Calculated properties

Within PBEsol, SrCd<sub>2</sub>YTe<sub>4</sub> [Imma, No. 74] (ordered, space group Imma, 46% unlike pairs) is found to have an enthalpy of formation of -0.9 eV atom⁻¹.
MgSn<sub>3</sub>S<sub>4</sub> [R-3m, No. 166] was studied in vdW-DF2, where its enthalpy of formation equals -0.8 eV atom⁻¹.